Simulation summary

Task: estimate the r2SCAN+rVV10 result for WRbCsS$_{4}$ (P2$_{1}$/m, monoclinic).
Answer: constant-volume specific heat (Cv, 298 K) 0.301 J/g·K